First-principles data

Q: What does dielectric-dependent range-separated hybrid r2SCAN give for an adatom of Au on free-standing monolayer 2H-MoS2?
A: The most stable charge state for EF at midgap is 0.00 e, the most positive thermodynamically stable charge is 1 e and the stable charge state, min. is -1 e.

Q: What does r2SCAN+rVV10 give for nickel atom replacing molybdenum in a free-standing 2H-MoSe₂ monolayer?
A: The most stable charge state for EF at midgap is 0.00 e.

Q: What does r2SCAN+rVV10 give for (CO)_Te in free-standing monolayer 2H-MoTe₂?
A: The most stable charge state for EF at midgap is 0.00 e.

Task: estimate the rev-vdW-DF2 result for ruthenium atom replacing tungsten in a free-standing 2H-WSe₂ monolayer.
Answer: most stable charge state for EF at midgap 0.00 e

Q: What does rev-vdW-DF2 give for tin atom replacing sulfur in a free-standing 2H-WS₂ monolayer?
A: The most stable charge state for EF at midgap is 0.00 e.

Q: What does rev-vdW-DF2 give for neighbouring upper- and lower-sublayer S vacancies in free-standing monolayer 1T-PtS₂?
A: The most stable charge state for EF at midgap is 0.00 e.

Task: estimate the rev-vdW-DF2 result for S_Zr in free-standing monolayer 1T-ZrS₂.
Answer: most stable charge state for EF at midgap 0.00 e

Q: What does rev-vdW-DF2 give for an adatom of Au on free-standing monolayer PdS2 (pentagonal)?
A: The most stable charge state for EF at midgap is 0.00 e.